DFT results

We ran RPBE on rescaled r2SCAN geometries on cleavage through a sheet of interstitial H in the (111) plane of Cu (Fm-3m) (9.04 H per nm² or 1 per 2 primitive cells of the plane, neutral cell, cut between atomic planes 2.06 Å apart) and found that its segregation energy per H atom from the bulk to the relaxed fracture surface (negative for an embrittler) is -0.64 eV and its relative change in relaxed work of separation with respect to the pure crystal is -39.2 %.
We ran PBEsol on rescaled r2SCAN geometries on cleavage through a sheet of interstitial H in the (111) plane of Al (Fm-3m) (14.52 H per nm² or 1 per primitive cell of the plane, neutral cell, cut between atomic planes 2.30 Å apart) (remark: the guests by themselves already part the crystal) and found that its segregation energy per H atom from the bulk to the relaxed fracture surface (negative for an embrittler) is -0.39 eV and its relative change in relaxed work of separation with respect to the pure crystal is -45.8 %.